Computed values

When Zn<sub>2</sub>SnO<sub>4</sub> (P<sub>4122</sub>), with 12.5% of Sn replaced by W (1.5 × 10^21 cm^-3) (without spin-orbit coupling, periodic arrangement of neutral dopant atoms, undoped bulk r2SCAN cell dimensions) is calculated with HSE06 on r2SCAN geometries (remark: not checked against measurements), the calculated centroid of the majority-spin W d-derived in-gap level, measured from the valence band maximum is 2.98 eV, the calculated bottom of the majority-spin W d level in the gap, above the valence band edge is 2.86 eV, the calculated upper edge of the majority-spin tungsten d level in the band gap above the valence-band maximum is 3.10 eV, the majority-spin in-gap W d level occupation is 100 % and the percentage of the majority-spin W d level in the gap residing on W is 74 %.